PET-OMAD-S (machine-learned potential) gives KInS (Cmcm) a shear modulus (VRH average) of 11.80 GPa, a Young's modulus (Voigt–Reuss–Hill average) of 30.42 GPa, a Poisson's ratio (Voigt–Reuss–Hill average) of 0.289, a polycrystalline P-wave velocity of 3.346 km s⁻¹, a S-wave velocity of the polycrystalline material of 1.822 km s⁻¹ and an elastic-constant Debye temperature T$_D$ of 197.0 K.
GGA-PBEsol gives BaGeAs$_2$ (I$\bar{4}$2d) a shear modulus (VRH average) of 18.08 GPa, a Young's modulus (Voigt–Reuss–Hill average) of 47.63 GPa, a C11 of 92.42 GPa, a C12 of 47.91 GPa, a C13 of 26.11 GPa and a C33 of 44.36 GPa.
MACE-MPA-0 (machine-learned potential) gives Sr$_6$ZrO$_8$ (Fm$\bar{3}$m) a shear modulus (VRH average) of 52.29 GPa, a Young's modulus (Voigt–Reuss–Hill average) of 128.5 GPa, a C11 of 147.9 GPa, a C12 of 44.51 GPa, a C44 of 52.66 GPa and a Poisson's ratio (Voigt–Reuss–Hill average) of 0.229.
PET-MAD-S 1.6 (machine-learned potential) predicts that CsRb4Br5 (Immm) has a shear modulus (VRH average) of 7.05 GPa, a Young's modulus (Voigt–Reuss–Hill average) of 17.68 GPa, a Poisson's ratio (Voigt–Reuss–Hill average) of 0.255, a polycrystalline P-wave velocity of 2.524 km s⁻¹, a S-wave velocity of the polycrystalline material of 1.448 km s⁻¹ and an elastic-constant Debye temperature T$_D$ of 136.5 K.
MACE-MPA-0+D3(BJ) (machine-learned potential) gives Li2Al2SeTe3 (C2) a shear modulus (VRH average) of 14.78 GPa, a Young's modulus (Voigt–Reuss–Hill average) of 39.23 GPa, a Poisson's ratio (Voigt–Reuss–Hill average) of 0.327, a polycrystalline P-wave velocity of 3.767 km s⁻¹, a S-wave velocity of the polycrystalline material of 1.909 km s⁻¹ and an elastic-constant Debye temperature T$_D$ of 212.1 K.
PET-OMAD-S (machine-learned potential) predicts that MgV$_2$O$_6$ (C2/m) has a shear modulus (VRH average) of 28.60 GPa, a Young's modulus (Voigt–Reuss–Hill average) of 69.51 GPa, a Poisson's ratio (Voigt–Reuss–Hill average) of 0.215, a polycrystalline P-wave velocity of 5.021 km s⁻¹, a S-wave velocity of the polycrystalline material of 3.025 km s⁻¹ and an elastic-constant Debye temperature T$_D$ of 422.3 K.
GGA-PBEsol predicts that MgSnFeF$_6$ (C2) has a shear modulus (VRH average) of 21.94 GPa, a Young's modulus (Voigt–Reuss–Hill average) of 58.87 GPa, a maximum spin magnetic moment on a single atom of 3.438 μ_B, a Poisson's ratio (Voigt–Reuss–Hill average) of 0.342, a polycrystalline P-wave velocity of 4.710 km s⁻¹ and a S-wave velocity of the polycrystalline material of 2.311 km s⁻¹.
GGA-PBEsol predicts that B$_4$P$_2$AsSb (R3m) has a shear modulus (VRH average) of 124.5 GPa, a Young's modulus (Voigt–Reuss–Hill average) of 288.3 GPa, a C11 of 315.4 GPa, a C12 of 56.36 GPa and a C13 of 42.97 GPa.
PET-MAD-S 1.6+D3(BJ) (machine-learned potential) predicts that Ba4Cd4P4Br3Cl (R3m) has a shear modulus (VRH average) of 7.62 GPa, a Young's modulus (Voigt–Reuss–Hill average) of 21.06 GPa, a C11 of 68.98 GPa, a C12 of 22.44 GPa, a C13 of 15.03 GPa and a C33 of 37.01 GPa.
PET-MAD-S 1.6 (machine-learned potential) predicts that Hf$_3$Ti$_5$Zn$_2$ (Amm2) has a shear modulus (VRH average) of 30.60 GPa, a Young's modulus (Voigt–Reuss–Hill average) of 83.09 GPa, a maximum zone-centre phonon frequency ω$_{max}$ of the modelled cell of 226.9 cm^-1, an alloy formation enthalpy from the I4/mmm parent compounds Ti$_4$Zn and Hf$_4$Zn of 33.24 meV atom⁻¹, a Poisson's ratio (Voigt–Reuss–Hill average) of 0.358 and a polycrystalline P-wave velocity of 4.089 km s⁻¹.
rVV10 gives Pb$_4$SSe$_3$ (Pmm2) a shear modulus (VRH average) of 26.04 GPa, a Young's modulus (Voigt–Reuss–Hill average) of 65.79 GPa and a Poisson's ratio (Voigt–Reuss–Hill average) of 0.263.
MACE-MPA-0+D3(BJ) (machine-learned potential) predicts that CdPbTa$_2$O$_7$ (Imma) has a shear modulus (VRH average) of 84.59 GPa, a Young's modulus (Voigt–Reuss–Hill average) of 217.4 GPa, a maximum zone-centre phonon frequency ω$_{max}$ of the modelled cell of 878.9 cm^-1, an alloy formation enthalpy from the Fd$\bar{3}$m parent compounds Pb$_2$Ta$_2$O$_7$ and Cd$_2$Ta$_2$O$_7$ of -20.73 meV atom⁻¹, a Poisson's ratio (Voigt–Reuss–Hill average) of 0.285 and a polycrystalline P-wave velocity of 5.649 km s⁻¹.